First-principles data

monoclinic CuP2O6 (cupric metaphosphate) (C2/c) by r²SCAN shifted to the HSE06 gap → n(589 nm) at 16° from c 1.63, b-axis refractive index at 589 nm 1.66, index of refraction at 589 nm along a principal axis tilted 37° from a 1.70
monoclinic CoNi2As4 (C2/m) by r²SCAN → Ni–As nearest-neighbor distance 2.34 angstrom, Co–As nearest-neighbor distance 2.35 angstrom
FeOF (Pnma) by r²SCAN+U → V_zz(Fe) 4.99 ×10²¹ V/m², EFG asymmetry parameter η at the Fe site 0.31, V_zz(O) -5.39 ×10²¹ V/m², EFG asymmetry parameter η at the O site 0.38, modulus of the oxygen nuclear quadrupole coupling e²Qq/h 3.34 MHz, position of the highest-frequency peak in the oxygen NQR spectrum 0.975 MHz
rhombohedral Ba2TiNbS6 (R-3m) by HSE06 → calculated band gap 0.5 eV
cubic NiHf2S4 (Fd-3m) by r²SCAN → n(Ni 3d) per atom summed over filled states 8.9, occupied Ni 3d band center relative to the Fermi level -1.08 eV, n(Hf 5d) per atom summed over filled states 2.8, n(S 3p) per atom summed over filled states 4.6, occupied S 3p band center relative to the Fermi level -4.51 eV
tetragonal LaY5Mg4 (P4/mmm) by r²SCAN → local magnetic moment on La 0.05 μB
tetragonal Y2Pt4Ga3Si (P-4m2) by r²SCAN → hyperbolic bandwidth 0.00 eV, mean ε2 over 800–2500 nm (interband only, no Drude term) 46
GdAgSe2 (I41md) by r²SCAN+rVV10 → avg. spin mag. moment per Gd (own + induced) 7 μB
brannerite-type UTi2O6 by r²SCAN+U → conduction-band effective mass 4.20 m0
monoclinic RbAgZrSeS2 (P21/m) by r²SCAN+rVV10 → mean net atomic charge of Rb from Bader analysis 0.82 e, mean net atomic charge of Ag from Bader analysis 0.20 e, mean net atomic charge of Zr from Bader analysis 2.15 e, mean net atomic charge of Se from Bader analysis -0.85 e, mean net atomic charge of S from Bader analysis -1.16 e
monoclinic CrH2P3O10·2H2O (P2/c) by r²SCAN+U+rVV10 → D_calc 2.54 g/cm3
monoclinic RbFePaO5 (C2/c) by r²SCAN+U → average volume of rubidium atoms by Bader partitioning 25.7 Å^3, average volume of iron atoms by Bader partitioning 9.8 Å^3, average volume of protactinium atoms by Bader partitioning 15.9 Å^3, average volume of oxygen atoms by Bader partitioning 17.0 Å^3
cubic CaMgZnIn (F-43m) by r²SCAN → mean net atomic charge of Ca from Bader analysis 1.27 e, mean net atomic charge of Mg from Bader analysis 1.44 e, mean net atomic charge of Zn from Bader analysis -1.05 e, mean net atomic charge of In from Bader analysis -1.65 e
cubic Fr2AgSbCl6 (Fm-3m) by r²SCAN+rVV10 → cell volume per atom 30 Å^3/atom
rhombohedral Zr2Zn16In (R3m) by r²SCAN → n(In 5p) per atom summed over filled states 3.6, occupied In 5p band center relative to the Fermi level -3.99 eV
monoclinic SrMg3In (P21/m) by r²SCAN → hyperbolic bandwidth 0.00 eV, mean ε2 over 800–2500 nm (interband only, no Drude term) 36
Pd6AuSn (C2/m) by r²SCAN → compression modulus 172 GPa
monoclinic Na2Ta3S8 (C2/m) by r²SCAN → cell volume per atom 23 Å^3/atom
triclinic C12H33F12N6NaO12Si2 (P-1) by r²SCAN+rVV10 → elastic constant C11 49.9 GPa, elastic constant C12 28.2 GPa, elastic constant C13 17.1 GPa, elastic constant C22 57.5 GPa, elastic constant C23 25.3 GPa, elastic constant C33 39.6 GPa
La2Zn3Sn (Fmmm) by r²SCAN → PDOS(E_F) of lanthanum 5d orbitals per eV per atom of La 1.07, PDOS(E_F) of lanthanum 4f orbitals per eV per atom of La 0.083, PDOS(E_F) of zinc 3d orbitals per eV per atom of Zn 0.009, PDOS(E_F) of tin 5s orbitals per eV per atom of Sn 0.010, PDOS(E_F) of tin 5p orbitals per eV per atom of Sn 0.11
rhombohedral Ba6Pd2PtAu (R3) by r²SCAN → average volume of barium atoms by Bader partitioning 37.4 Å^3, average volume of palladium atoms by Bader partitioning 45.3 Å^3, average volume of platinum atoms by Bader partitioning 45.0 Å^3, average volume of gold atoms by Bader partitioning 48.2 Å^3
monoclinic Ba2GdMoO6 (C2/m) by r²SCAN+U → V_zz(Ba) 3.86 ×10²¹ V/m², EFG asymmetry parameter η at the Ba site 0.28, modulus of the barium nuclear quadrupole coupling e²Qq/h 22.0 MHz, position of the highest-frequency peak in the barium NQR spectrum 11.2 MHz, V_zz(Gd) 6.59 ×10²¹ V/m², EFG asymmetry parameter η at the Gd site 0.10
triclinic TlTaH2Cl8 (P-1) by HSE06 → calculated band gap 3.5 eV
tetragonal Ru2IrGa4 (I4/mmm) by r²SCAN → reflectance (λ = 450 nm) 58 %, reflectance (λ = 550 nm) 63 %, reflectance (λ = 633 nm) 57 %, reflectance (λ = 650 nm) 56 %